Simulation summary

formula  case  theory  remark  ²H quadrupolar coupling constant (C_Q) [MHz]  EFG tensor asymmetry
a-InGaZnO₄ at a low density of 4.75 g/cm³  H atom (neighbours Zn at 1.77 Å (which has 3 O), In at 1.91 Å (4 O); nearest O at 2.80 and 2.83 Å) at an O vacancy holding one H (charge -1; as H on metal; the missing O was bonded to 1 In and 3 Zn; nearest metals Zn at 1.7 Å, In at 2.0 Å, Zn at 2.3 Å, Zn at 3.1 Å and Zn at 3.2 Å)  r2SCAN  such values missed their lab check, which had only other elements; a learned potential made the glass; it may ionize in a larger cell; metals trap two of the electrons, and in HSE06 such forms are almost never as stable as charge +1  0.045  0.54